{"compound": "monoclinic Ba3Ag4Zn2", "space_group": "C2/m, No. 12", "method": "r²SCAN", "elastic constant (C11) [GPa]": 47.4, "elastic constant (C12) [GPa]": 30.6, "elastic constant (C13) [GPa]": 25.1, "elastic constant (C22) [GPa]": 58.6, "elastic constant (C23) [GPa]": 31.5, "elastic constant (C33) [GPa]": 50.1}
{"compound": "monoclinic CaMnP4O12", "space_group": "C2/c, No. 15", "method": "r2SCAN+U", "elastic constant (C11) [GPa]": 74.6, "elastic constant (C12) [GPa]": 30.2, "elastic constant (C13) [GPa]": 28.7, "elastic constant (C22) [GPa]": 110, "elastic constant (C23) [GPa]": 51.3, "elastic constant (C33) [GPa]": 64.0}
{"compound": "orthorhombic La2RuIrIn4", "space_group": "Amm2, No. 38", "method": "r²SCAN", "elastic constant (C44) [GPa]": 0.2, "elastic constant (C55) [GPa]": 48.4, "elastic constant (C66) [GPa]": 65.6}
{"compound": "tetragonal Sr8Bi4OF2", "space_group": "I4/mmm, No. 139", "method": "r2SCAN+rVV10", "elastic constant (C11) [GPa]": 83.8, "elastic constant (C12) [GPa]": 26.4, "elastic constant (C13) [GPa]": 19.6, "elastic constant (C33) [GPa]": 91.2, "elastic constant (C44) [GPa]": 21.8, "elastic constant (C66) [GPa]": 37.4}
{"compound": "monoclinic C8H10BaN2O7", "space_group": "C2/c, No. 15", "method": "r2SCAN+rVV10", "elastic constant (C44) [GPa]": 20.2, "elastic constant (C55) [GPa]": 18.3, "elastic constant (C66) [GPa]": 9.9, "elastic constant (C15) [GPa]": -3.2, "elastic constant (C25) [GPa]": -1.8, "elastic constant (C35) [GPa]": -5.9}
{"compound": "Co2P2O7", "space_group": "P-1", "method": "r2SCAN+U", "elastic constant (C44) [GPa]": 73.4, "elastic constant (C55) [GPa]": 72.6, "elastic constant (C66) [GPa]": 79.8, "elastic constant (C14) [GPa]": -8.4, "elastic constant (C15) [GPa]": 9.2, "elastic constant (C16) [GPa]": 3.6}
{"compound": "orthorhombic vanadium digermanide (VGe2)", "space_group": "Fddd, No. 70", "method": "r²SCAN", "elastic constant (C11) [GPa]": 220, "elastic constant (C12) [GPa]": 91.0, "elastic constant (C13) [GPa]": 69.6, "elastic constant (C22) [GPa]": 211, "elastic constant (C23) [GPa]": 85.3, "elastic constant (C33) [GPa]": 235}
{"compound": "monoclinic Bi2ZnS4", "space_group": "C2/m, No. 12", "method": "r²SCAN", "elastic constant (C46) [GPa]": -4.1}
{"compound": "rhombohedral scandium formate (Sc(HCO2)3)", "space_group": "R-3c, No. 167", "method": "r2SCAN+rVV10", "elastic constant (C11) [GPa]": 26.1, "elastic constant (C12) [GPa]": 15.0, "elastic constant (C13) [GPa]": 18.9, "elastic constant (C33) [GPa]": 108, "elastic constant (C44) [GPa]": 14.9, "elastic constant (C14) [GPa]": 3.8}
{"compound": "monoclinic BaAg2GeSe2S2", "space_group": "C2, No. 5", "method": "r2SCAN+rVV10", "elastic constant (C11) [GPa]": 67.3, "elastic constant (C12) [GPa]": 35.9, "elastic constant (C13) [GPa]": 38.8, "elastic constant (C22) [GPa]": 55.9, "elastic constant (C23) [GPa]": 38.2, "elastic constant (C33) [GPa]": 80.2}
{"compound": "hexagonal Ba3Ir2NbO9", "space_group": "P6_3/mmc, No. 194", "method": "r²SCAN", "elastic constant (C11) [GPa]": 246, "elastic constant (C12) [GPa]": 99.2, "elastic constant (C13) [GPa]": 110, "elastic constant (C33) [GPa]": 266, "elastic constant (C44) [GPa]": 58.6}
{"compound": "hexagonal Zr2RuGa3", "space_group": "P6_3/mmc, No. 194", "method": "r²SCAN", "elastic constant (C11) [GPa]": 239, "elastic constant (C12) [GPa]": 96.1, "elastic constant (C13) [GPa]": 102, "elastic constant (C33) [GPa]": 288, "elastic constant (C44) [GPa]": 112}
{"compound": "tetragonal Ti4RhPd", "space_group": "P4/mmm, No. 123", "method": "r²SCAN", "elastic constant (C11) [GPa]": 258, "elastic constant (C12) [GPa]": 111, "elastic constant (C13) [GPa]": 132, "elastic constant (C33) [GPa]": 195, "elastic constant (C44) [GPa]": 93.2, "elastic constant (C66) [GPa]": 74.6}
{"compound": "tetragonal EuNi9In2", "space_group": "P4/mbm, No. 127", "method": "r²SCAN", "elastic constant (C11) [GPa]": 246, "elastic constant (C12) [GPa]": 94.5, "elastic constant (C13) [GPa]": 97.3, "elastic constant (C33) [GPa]": 224, "elastic constant (C44) [GPa]": 61.2, "elastic constant (C66) [GPa]": 85.4}
{"compound": "triclinic C14H14Mn2N2O16P2", "space_group": "P-1, No. 2", "method": "r2SCAN+rVV10", "elastic constant (C45) [GPa]": 15.6, "elastic constant (C46) [GPa]": -9.0, "elastic constant (C56) [GPa]": -12.5}
{"compound": "monoclinic LaBS3", "space_group": "P2_1/m, No. 11", "method": "r²SCAN", "elastic constant (C11) [GPa]": 91.4, "elastic constant (C12) [GPa]": 24.8, "elastic constant (C13) [GPa]": 24.5, "elastic constant (C22) [GPa]": 159, "elastic constant (C23) [GPa]": 16.6, "elastic constant (C33) [GPa]": 58.3}
{"compound": "hexagonal Zr4AlGeC2", "space_group": "P-6m2, No. 187", "method": "r²SCAN", "elastic constant (C11) [GPa]": 270, "elastic constant (C12) [GPa]": 75.7, "elastic constant (C13) [GPa]": 80.9, "elastic constant (C33) [GPa]": 252, "elastic constant (C44) [GPa]": 101}
{"compound": "CsCl-type rubidium fluoride", "method": "r²SCAN", "elastic constant (C11) [GPa]": 92.0, "elastic constant (C12) [GPa]": 10.0, "elastic constant (C44) [GPa]": 9.3}
{"compound": "orthorhombic Ti4InBi", "space_group": "Cmmm, No. 65", "method": "r²SCAN", "elastic constant (C11) [GPa]": 165, "elastic constant (C12) [GPa]": 54.4, "elastic constant (C13) [GPa]": 65.9, "elastic constant (C22) [GPa]": 152, "elastic constant (C23) [GPa]": 86.0, "elastic constant (C33) [GPa]": 189}
{"compound": "orthorhombic HfRuIrZn", "space_group": "Pmmm, No. 47", "method": "r²SCAN", "elastic constant (C44) [GPa]": 102, "elastic constant (C55) [GPa]": 124, "elastic constant (C66) [GPa]": 102}
{"compound": "LaYPtZn", "space_group": "Amm2", "method": "r²SCAN", "elastic constant (C11) [GPa]": 103, "elastic constant (C12) [GPa]": 60.6, "elastic constant (C13) [GPa]": 63.2, "elastic constant (C22) [GPa]": 80.8, "elastic constant (C23) [GPa]": 63.3, "elastic constant (C33) [GPa]": 96.3}
{"compound": "TaVC", "space_group": "P3m1", "method": "r²SCAN", "elastic constant (C11) [GPa]": 470, "elastic constant (C12) [GPa]": 154, "elastic constant (C13) [GPa]": 130, "elastic constant (C33) [GPa]": 480, "elastic constant (C44) [GPa]": 96.5, "elastic constant (C14) [GPa]": -43.0}
{"compound": "orthorhombic Ca7Pd2Ag2", "space_group": "Imm2, No. 44", "method": "r²SCAN", "elastic constant (C44) [GPa]": 11.8, "elastic constant (C55) [GPa]": 21.1, "elastic constant (C66) [GPa]": 20.8}
{"compound": "rhombohedral Sc2Fe3Ga", "space_group": "R-3m, No. 166", "method": "r²SCAN", "elastic constant (C11) [GPa]": 220, "elastic constant (C12) [GPa]": 61.0, "elastic constant (C13) [GPa]": 52.3, "elastic constant (C33) [GPa]": 201, "elastic constant (C44) [GPa]": 59.4, "elastic constant (C14) [GPa]": 3.5}
{"compound": "trigonal strontium metatantalate (SrTa2O6)", "space_group": "P-31m, No. 162", "method": "r²SCAN", "elastic constant (C11) [GPa]": 253, "elastic constant (C12) [GPa]": 132, "elastic constant (C13) [GPa]": 54.9, "elastic constant (C33) [GPa]": 100, "elastic constant (C44) [GPa]": 38.6, "elastic constant (C15) [GPa]": 17.0}
{"compound": "monoclinic Ti5NbC6", "space_group": "C2/m, No. 12", "method": "r²SCAN", "elastic constant (C44) [GPa]": 207, "elastic constant (C55) [GPa]": 206, "elastic constant (C66) [GPa]": 203, "elastic constant (C15) [GPa]": -4.2, "elastic constant (C25) [GPa]": 4.9, "elastic constant (C35) [GPa]": -0.3}
{"compound": "orthorhombic V13Ga3", "space_group": "Amm2, No. 38", "method": "r²SCAN", "elastic constant (C44) [GPa]": 88.8, "elastic constant (C55) [GPa]": 61.5, "elastic constant (C66) [GPa]": 73.0}
{"compound": "tetragonal Cs2CaH4", "space_group": "I4/mmm, No. 139", "method": "r²SCAN", "elastic constant (C11) [GPa]": 36.6, "elastic constant (C12) [GPa]": 8.9, "elastic constant (C13) [GPa]": 6.7, "elastic constant (C33) [GPa]": 31.2, "elastic constant (C44) [GPa]": 6.6, "elastic constant (C66) [GPa]": 16.3}
{"compound": "monoclinic C12H10Cl2N2S2", "space_group": "Cc, No. 9", "method": "r2SCAN+rVV10", "elastic constant (C11) [GPa]": 16.7, "elastic constant (C12) [GPa]": 13.8, "elastic constant (C13) [GPa]": 8.9, "elastic constant (C22) [GPa]": 39.9, "elastic constant (C23) [GPa]": 6.0, "elastic constant (C33) [GPa]": 16.7}
{"compound": "Ca3Ga4Ge4", "space_group": "C2/m", "method": "r²SCAN", "elastic constant (C46) [GPa]": -5.3}
{"compound": "tetragonal CrNi6Al", "space_group": "P4/mmm, No. 123", "method": "r²SCAN", "elastic constant (C11) [GPa]": 271, "elastic constant (C12) [GPa]": 164, "elastic constant (C13) [GPa]": 163, "elastic constant (C33) [GPa]": 272, "elastic constant (C44) [GPa]": 144, "elastic constant (C66) [GPa]": 143}
{"compound": "tetragonal CaTaRh2", "space_group": "P4/mmm, No. 123", "method": "r²SCAN", "elastic constant (C11) [GPa]": 224, "elastic constant (C12) [GPa]": 102, "elastic constant (C13) [GPa]": 70.9, "elastic constant (C33) [GPa]": 181, "elastic constant (C44) [GPa]": 39.7, "elastic constant (C66) [GPa]": 52.2}